Computed values

Au4CuInSn6 (space group P1)
functional: DFT-HSE06
N(E) within ~0.4 eV of E$_F$: 0.335 states/eV per atom

CoPd$_5$ (space group R32), Mn substituting for Co (Mn$_\text{Co}$), 1 in 4
functional: DFT-PBEsol
energy of substitution: -0.89 eV

Sr$_2$Mg$_3$CdSb$_2$Bi$_2$ (space group Cm)
functional: AM05
remark: doubtful: it includes the strain energy of another functional's geometry
mixing enthalpy with respect to P3m1 SrMg$_2$SbBi and P3m1 SrCd$_2$SbBi: -3.391 meV per atom

La$_2$Ni$_3$AlGe$_4$ (space group P$\bar{4}$m2)
functional: r2SCAN+rVV10
N(E) within ~0.4 eV of E$_F$: 0.384 states/eV per atom

Ti$_2$Co$_2$Cu (space group P4/mbm), (100) surface plane, 10.0 Å film
functional: PET-OMat-S (machine-learned potential)
surface formation energy: 1.97 J m-2

AuSn (space group Pnma)
functional: TM
remark: doubtful: it includes the strain energy of another functional's geometry
E$_{form}$: -0.17 eV per atom
measured: AuSn (hexagonal, P63/mmc): formation enthalpy -30.5 kJ/mol (298 K)

BeHg$_3$S$_4$ (space group I$\bar{4}$2m)
functional: DFT-HSE06
calculated electronic band gap: 1.39 eV

V2Pd2C (space group R-3m), (10-11) surface, 7.3 Å film
functional: DFT-PBEsol
N(E) within ~0.2 eV of E$_F$: 0.789 states/eV per atom